{"compound": "H_i in low-density a-InGaZnO4 (ρ = 5.53 g/cm³)", "system": "independent structural model 2 with 168 atoms", "method": "HSE06 + transition-state theory with r2SCAN prefactors", "remark": "a learned potential made the glass; the activation energy is too high, to judge by measurements", "defect diffusivity at 100 °C in charge state +1, as log10(D in cm²/s)": -19.5, "defect diffusivity at 200 °C in charge state +1, as log10(D in cm²/s)": -15.6, "defect diffusivity at 300 °C in charge state +1, as log10(D in cm²/s)": -13.1, "defect diffusivity at 400 °C in charge state +1, as log10(D in cm²/s)": -11.3}